Calculated properties

Bi1 Pd4 Sr1 in F-43m, no. 216 by r²SCAN → volumetric mass density 10.3 g/cm³